DFT results

Q: What does r2SCAN+rVV10 give for a shorted capacitor of polar (Pca21) Hf0.5Zr0.5O2 (001) between Ti-ended TiN(111) electrodes (8 cation planes thick, ordered alloy, rock-salt TiN strained to fit the film, abrupt single-domain model, polarization counted from cubic fluorite, polarized from bottom to top, with one added H atom between cation planes 2 and 3 from the bottom, one per 79 Å², neutral cell, planes counted from the interface that the polarization points away from) (remark: not checked against measurements; the defect may be spread over several sites; the film became distorted at an interface)?
A: The change in band position relative to the Fermi level in cation plane 7 on introducing the defect is -0.04 eV and the change in band position relative to the Fermi level in cation plane 8 on introducing the defect is 0.00 eV.

Q: What does r2SCAN+rVV10 give for a short-circuited IrAl(110)/wurtzite AlN(0001)/IrAl(110) capacitor (8 cation planes thick, CsCl-type IrAl strained to fit the film, abrupt single-domain model, polarized from bottom to top, with one N moved from the film's outermost layer into the electrode at the bottom interface, one per 83 Å², neutral cell, planes counted from the interface that the polarization points away from) (remark: not checked against measurements; the electrode is strained by up to 5.8%; an electrode reconstructed; the defect may be spread over several sites)?
A: The change in band position relative to the Fermi level in cation plane 7 on introducing the defect is -0.05 eV.

Task: estimate the r2SCAN+rVV10 result for a polar Pca2_1 Hf₀.₅Zr₀.₅O₂(001) slab between the Nb faces of two NbN(111) electrodes shorted together (8 cation planes thick, ordered alloy, rock-salt NbN strained to fit the film, abrupt single-domain model, polarization counted from cubic fluorite, polarized from bottom to top, with one O moved from the film's outermost layer into the electrode at the bottom interface, one per 79 Å², neutral cell, planes counted from the interface that the polarization points away from) (remark: not checked against measurements; an electrode reconstructed; the defect may be spread over several sites).
Answer: change in band position relative to the Fermi level in cation plane 7 on introducing the defect -0.01 eV and change in band position relative to the Fermi level in cation plane 8 on introducing the defect -0.01 eV